formula  space group  system  functional  result
Hf4PbC3  No. 194  -  r2SCAN+rVV10  mass density 13.22 g/cc; energy relative to competing phases 3 meV per atom; atomisation energy per atom 7.58 eV/atom; DOS at the Fermi level 0.25 per eV per atom
SrZn15Ge16As8P24  No. 1  no spin  r2SCANh  V/N 20.8 A^3/atom
CaAg2Bi2  No. 63  -  r2SCAN  formation energy E_f of the most favorable swap defect between two different elements 0.39 eV
NaSr3RuO6  R-3c  -  r2SCAN  shear modulus G 60 GPa; Young's modulus 152 GPa
Sr7CaTa16O48 (001) surface  No. 8  -  r2SCAN  γ_surf 1.38 J/m²
Ni2SiO4 spinel (100) surface  -  -  HSE06, as a correction to r2SCAN+U+rVV10  HSE06 depth of the valence band maximum below the vacuum level 8.10 eV; E_vac − E_CBM (HSE06, most stable face) 3.16 eV
SrGaSiH  No. 156  -  r2SCAN+rVV10  shear modulus G 48 GPa; Young's modulus 113 GPa
Dy3Mn2Co7  R-3m  (11-26) surface  r2SCAN  γ_surf 1.74 J/m²
Mg2ScCr3S8  No. 166  -  HSE06  calculated band-gap energy 2.63 eV
LiY3Al2  No. 164  -  r2SCAN  E_f -0.34 eV/atom
Sr3Mg8Cd(PO4)8  No. 147  no spin  PBE0  calculated band-gap energy 7.24 eV
NbRhSi  Pnma  (111) surface  r2SCAN  γ_surf 2.70 J/m²